DD-PBE0 on HSE06 geometries run on Si (silicon), complex formed by an interstitial C atom and a substitutional Sn impurity (C_i–Sn_Si), charge -1, spin 1/2, about Cs symmetry, nucleus: Si with 3 Si at 2.34 to 2.37 Å and 1 Sn at 2.63 Å, 5.78 Å from the atom with the most spin (remark: probably depends on the cell's size) finished: integrated spin magnetization in the atom's Voronoi volume = 0.057 electrons